Simulation summary

## Si<sub>2</sub>H<sub>6</sub>* + I* → SiH<sub>3</sub>SiH<sub>2</sub>* + HI* on Mo/Si-terminated tetragonal MoSi<sub>2</sub>(110)
rev-vdW-DF2 results
remark: not checked against measurements; an adsorbate has partly split
ΔE<sub>rxn</sub> (species adsorbed separately): 0.88 eV

## low-cristobalite SiO<sub>2</sub>(101) carrying 4.9 single (Q³) SiOH groups per 100 Å², reaction O-H* + SiH2Me2 → O-SiHMe2* + H2 (first ligand exchange), A<sub>cell</sub> = 1.63 nm²
r²SCAN+rVV10 results
length of the new silicon–oxygen bond in the reaction product: 1.66 angstrom

## BN [F-43m], C on N's site next to Si on B's site, charge +1, spin 1/2, about C3v symmetry, nucleus: N with 4 B at 1.56 to 1.58 Å, 2.43 Å from the atom with the most spin, mean of 3 alike
DFT-HSE06 results
remark: probably depends on the cell's size
¹⁴N isotropic hyperfine coupling constant: 4.82 MHz
axial part b of the ¹⁴N hyperfine interaction (A∥ = a<sub>iso</sub> + 2b): 4.51 MHz
quadrupolar coupling constant C<sub>Q</sub> for nitrogen-14: 0.59 MHz
η<sub>EFG</sub>: 0.05
spin-up minus spin-down electron count in the atom's Voronoi cell: 0.071 electrons
PAW-sphere s spin population of the atom: 0.003 electrons

## silicon nitride wet-etch step in which aqueous HF with H<sub>3</sub>PO<sub>4</sub> breaks the Si-N bond of the model cluster Si(NHSiH<sub>3</sub>)<sub>2</sub>F-NHSiH<sub>3</sub>, 3 additional explicit water molecules, 1 M preassociated etchant, associative pathway
ωB97M-V/C-PCM//B3LYP-D4 results
remark: this method missed its lab check
free-energy difference at 25 °C (first intermediate, an adduct, minus separated reactants): -1.6 kJ/mol
Gibbs energy ΔG of transition state 2 (transfer of hydrogen) relative to the infinitely separated reactants at 25 °C: 11.9 kJ/mol